First-principles data

Formula; Symmetry; System; Theory; Remark; Result
methylated a-SiO2 representing SiOCH, with surface densities of 2.8 nm⁻² for Si-CH3 and 1.4 nm⁻² for OH; -; PCl3 adsorbed, 1.45 nm² cell; optB88-vdW//r²SCAN+rVV10; "not checked against measurements; one patch of a glass that a learned potential made; the slab may have a lower form"; non-dissociative adsorption energy (negative if bound) -0.70 eV
amorphous In-Ga-Zn oxide (In:Ga:Zn = 3:1:1); -; "Ga atom (bonded to 4 O; 3.59 Å from the defect) at an O vacancy holding one H (charge -1; as H on metal; the missing O was bonded to 2 In and 2 Zn; nearest metals Zn at 2.0 Å, In at 2.3 Å, In at 2.4 Å, Ga at 2.5 Å and Zn at 2.6 Å)"; r2SCAN meta-GGA; "such values missed their lab check; a learned potential made the glass; it may ionize in a larger cell; metals trap two of the electrons, and in HSE06 such forms are almost never as stable as charge +1"; "⁷¹Ga C_Q -13.1 MHz; quadrupole asymmetry parameter η 0.66"
alpha-Al2O3; -; substitutional Cu impurity at the Al site, in its lowest form at each charge; HSE06 hybrid DFT; "the supercell may bias an open shell's anisotropy; not checked against measurements"; "lowest principal value of the force dipole tensor at defect charge q = 0 (positive when it dilates the crystal) 3.3 eV; intermediate principal elastic dipole component, charge 0 (sign convention: positive = expansive) 3.7 eV; P1 in the 0 charge state (elastic dipole principal values ordered P1 ≥ P2 ≥ P3, positive for dilatation of the crystal) 3.7 eV"
wurtzite-type AlN with calcium substituted on 8.33% and zirconium on 8.33% of the cation sites; -; (0001) film at -3% biaxial strain, one quasi-random Al40Ca4Zr4N48 cell; r2SCAN meta-GGA; not checked against measurements; "a-axis lattice constant 3.114 Å; lattice constant c 5.171 Å"
TiIrGe; Pnma; r2SCAN structure, axes b < a < c; PBEsol + Boltzmann transport with a constant relaxation time; the same calculation in r2SCAN missed its lab check on Hall coefficients for a constant mean free path; "normal Hall coefficient at 295 K (low field along a, negative for n-type conduction) -1.01 ×10⁻¹⁰ m³/C; normal Hall coefficient at 295 K (low field along b, negative for n-type conduction) 1.37 ×10⁻¹⁰ m³/C; 295 K low-field ordinary Hall coefficient (B along c, electrons negative, holes positive) -0.498 ×10⁻¹⁰ m³/C; ordinary RH at 295 K (low-field limit, directional average, negative if electron-like) -0.044 ×10⁻¹⁰ m³/C"
(2×1)-reconstructed Si(100) surface with each dimer atom capped by one H; -; "C atom (in C10H24MoN3; bonded to 3 H and N; one of 2 alike) of the adsorbed product of the step Si-H* + Mo(NtBu)2(NMe2)2 → Si-Mo(NtBu)2(NMe2)* + HNMe2, coverage 0.85 per nm²"; HSE06 ΔSCF on r²SCAN+rVV10 geometries; "not checked against measurements; the product may have lower forms"; core-level C 1s binding-energy shift (relative to C bonded to 3 H and N in gaseous Mo(NtBu)2(NMe2)2) -0.14 eV
the aqueous conversion of [Ni(C4H5NO4)(H2O)3] (octahedral, triplet, ligand bound by 1 amine N and 2 carboxyl O) to [Ni(C4H5NO4)(H2O)4] (octahedral, triplet, ligand bound by 1 amine N and 1 carboxyl O); -; "balanced by liquid water; ligand, in any protonation state: iminodiacetate"; PBE0-D3(BJ)/SMD//B3LYP-D4 with no outer waters; not checked against measurements; ΔG° at 25 °C 33.1 kJ/mol
gaseous Pd(dmae)2; -; dmae: 2-dimethylaminoethoxo; ωB97M-V//PBE0-D3(BJ); -; multiplicity (2S + 1) of the ground state 1
V; Im-3m; interstitial O, most stable site, O next to 6 V, O taken from H2O with release of H2; r²SCAN+rVV10 on rescaled r²SCAN geometries; "the same calculation in r2SCAN missed its lab check on heats of solution; run without spin, though r2SCAN would give the crystal moments"; "solution energy without ZPE correction -2.43 eV; heat of solution with the ZPE correction calculated in r2SCAN -2.64 eV"
Si-terminated NbSi2(10-12) with one Si atom in the surface plane replaced by In; -; -; r²SCAN+rVV10 on rescaled rev-vdW-DF2 geometries; the same calculation in rev-vdW-DF2 missed its lab check on pure metals; "ΔE_sub (In from InH3(g) − 3/2 H2(g), Si to Si(s)) -1.46 eV; E_seg (vs. equivalent site 4.1 Å deep, negative when this site is preferred) -1.26 eV"
amorphous Ga-Zn oxide (Ga:Zn = 5:1); -; "Ga atom (bonded to 4 O; 3.70 Å from the defect) at an O vacancy holding one H (charge -1; as H on metal; the missing O was bonded to 3 Ga; nearest metals Ga at 1.5 Å, Ga at 1.7 Å, Ga at 1.9 Å, Ga at 3.3 Å and Ga at 3.5 Å)"; LAK on r²SCAN geometries; "such values missed their lab check; a learned potential made the glass; metals trap two of the electrons, and in HSE06 such forms are almost never as stable as charge +1"; ⁷¹Ga C_Q 28.0 MHz
NH adsorbed on the Si-terminated TiSi(210) surface (b < c < a); -; -; rev-vdW-DF2; -; "d_min(N–Si), adsorbate N to surface Si 1.78 Å; d_min(N–Ti), adsorbate N to surface Ti 2.04 Å; N–H bond length in the adsorbate 1.02 Å"